Sn6GeSi5 (P3m1) was studied in DFT-LDA (remark: doubtful: it includes the strain energy of another functional's geometry), where its formation energy equals 0.14 eV per atom.

YRu12B6 (R-3m) was studied in MACE-MPA-0 (machine-learned potential), where its formation energy equals -0.17 eV per atom.

Within hybrid DFT (HSE06), ScGa2YN4 (Pmm2) is found to have a formation energy of -1.00 eV per atom.

Co2PtNi2Al5 (Amm2) was studied in MS1 (remark: doubtful: it includes the strain energy of another functional's geometry), where its formation energy equals -0.76 eV per atom.

WCo4Ti5 (P4/mmm) was studied in DFT (r2SCAN) (remark: doubtful: the cells may be in different spin or electronic states, so their differences needn't come from the stated change), where its formation energy equals -0.22 eV per atom.

Within DFT-LDA, ZrSiO4 (R-3m) is found to have a formation energy of -3.03 eV per atom. Experimentally, ZrSiO4 (zircon, I41/amd) has a formation enthalpy of -2033.4 kJ/mol.

LaYSbAs (R3m) was studied in MS0, where its formation energy equals -1.46 eV per atom.

Ag4Mg5Al (P4/mmm) was studied in DFT (PBEsol), where its formation energy equals -0.19 eV per atom.

TaRuFeIn (F-43m) was studied in DFT (r2SCAN), where its formation energy equals -0.11 eV per atom.

AlInTeS5 (P1) was studied in DFT (r2SCAN) (remark: doubtful: it includes the strain energy of another functional's geometry), where its formation energy equals -0.56 eV per atom.

Within AM05, Ba2CuO2ClBr (I4mm) is found to have a formation energy of -2.12 eV per atom.

NbNi4 (R-3m) was studied in hybrid DFT (HSE06) (remark: doubtful: the cell isn't fully relaxed), where its formation energy equals 0.09 eV per atom.